First-principles data

| Formula | Symmetry | Method | Result |
|---|---|---|---|
| NiFeCl6 | C2/m, No. 12 | r²SCAN+U+rVV10 | saturation magnetisation μ_0M_s 0.13 T |
| SrRhGeN | P4/nmm, No. 129 | r2SCAN | width of the hyperbolic region 0.25 eV; average interband contribution to Im(ε) in the 800–2500 nm range 19 |